Simulation summary

Within B3LYP-D4/C-PCM, the third transition state in the aqueous cleavage of the Si-Si bond of Si(OH)3-SiH2PH2 (a cluster model of phosphorus-doped silicon) by water (3 further explicit waters, in pure water, associative path; at this point: 2 H transfers) is found to have a Si-Si distance (bond to the leaving group) of 4.356 Å and a magnitude of the imaginary frequency of 312 cm-1.